Computed values

CaZn2Al2 [I4/mmm] by r2SCAN+rVV10 → crystallographic density D_x 3.97 g/cm3, cohesive energy 2.94 eV per atom, electronic density of states at the Fermi level N(E_F) 0.34 per eV per atom